Q: What does DFT-r2SCAN give for a (10-14) slab of O3-type NaCrS$_2$?
A: The ionization potential is 4.95 eV.

Q: What does r²SCAN+U give for the (10-14) surface of calcite-type FeBO3 in R-3c?
A: The ionization potential is 7.28 eV.